Simulation summary

Compound; Symmetry; Functional; Density of electronic states at εF [per eV per atom]
La5Ru3Zn2; I213; r2SCAN; 0.45